At the PBEsol level, Nb2N (P-31m) (on the lattice of V2N) shows an average DOS within approximately ±0.2 eV of the Fermi level of 0.297 states/eV per atom.